DFT results

[MACE-MPA-0 (machine-learned potential)] Sn4MgSe2Te3 [R3m]: volume = 30 Å^3/atom
[r2SCAN+rVV10] CoI3 [R-3], at 3 GPa: volume = 28 Å^3/atom
[r2SCAN+D3(BJ)-ATM+SOC] K2SCl4IBr [I4]: volume = 29 Å^3/atom
[DFT (LDA)] V2Fe [P-3m1], at 2.5 GPa: volume = 11 Å^3/atom
[DFT-PBEsol] RuAl7 [P2/m]: volume = 15 Å^3/atom
[DFT-r2SCAN] ScPt2In [Cmcm]: volume = 17 Å^3/atom
[PET-OMAD-S (machine-learned potential)] HfIrPdIn [F-43m]: volume = 17 Å^3/atom
[PET-OMAD-S (machine-learned potential)] Ga4Se7S [P1]: volume = 24 Å^3/atom